First-principles data

| Crystal | Space group | Case | Method | Remark | Electron–phonon coupling strength (Huang–Rhys factor) in charge state -1, from the geometry of charge state -2 | Effective harmonic phonon energy of the q = -1 potential energy curve in the -1/-2 configuration coordinate diagram [meV] | Electron–phonon coupling strength (Huang–Rhys factor) in charge state -2, from the geometry of charge state -1 | Effective harmonic phonon energy of the q = -2 potential energy curve in the -1/-2 configuration coordinate diagram [meV] | PL FWHM (0 K, electron capture, initial charge -1) [eV] | FWHM at 0 K of the luminescence from hole capture by a centre of charge -2 [eV] |
|---|---|---|---|---|---|---|---|---|---|---|
| alpha-quartz SiO2 | P3221 | vacancy of Si, net spin 1 μB at charge -1 and 0 μB at charge -2, in a metastable form at charge -2 | HISS | one charge is never the lowest (negative U); one vibration describes it poorly; such values missed their lab check | 55 | 22 | 60 | 21 | 0.59 | 0.56 |